Calculated properties

Crystal	Space group	Case	Functional	Result
La3Cu4Zn7	C2/m	neutral Cu vacancy (9-fold site), 28-atom cell	HSE06	DOS within ~0.4 eV of E_F 0.486 states/eV per atom
TaNb₂AlB₈	P6/mmm	B-site C (CB) (site 2 of 2), 1 in every 32 substituted	PBEsol	DOS within ~0.4 eV of E_F 0.259 states/eV per atom
Ti₄Fe₃Ni	Pmmm	Ti-site Ta (TaTi) (next to 8 Fe), 1 in every 16 substituted	r²SCAN+SOC	DOS within ~0.4 eV of E_F 0.753 states/eV per atom
Ni₂HfGe₂	I4/mmm	neutral Ni-site vacancy (VNi), 25-site supercell	optPBE-vdW	DOS within ~0.4 eV of E_F 0.571 states/eV per atom
Ti₂VMo₅	I4/mmm	neutral Ti on the Mo site (Ti_Mo) (next to 8 Mo), 32-site supercell	MVS	DOS within ~0.4 eV of E_F 1.109 states/eV per atom
RuSn₂	I4/mcm	-	r²SCAN+SOC	DOS within ~0.4 eV of E_F 0.617 states/eV per atom
Mg₂NiCu₃	R-3m	Mg-site Zn (ZnMg), 1 in every 8 substituted	PBEsol	DOS within ~0.4 eV of E_F 0.399 states/eV per atom
CoNi2CuAl4	P4mm	neutral Cu vacancy, 32-atom cell	PBEsol	DOS within ~0.4 eV of E_F 0.410 states/eV per atom; spin polarization around the Fermi energy 5.14 %; largest on-site spin moment 0.457 μB